According to rev-vdW-DF2, C2F4 in #14 (under an applied pressure of 2 GPa) has an average volume per atom of 11 Å³/atom.